Calculated properties

Calculations on Al2Ga3P3Sb2 (Imm2, no. 44) (-1% (001) biaxial strain) with r2SCAN yield a mean atomic volume of 23.2 Å3/atom.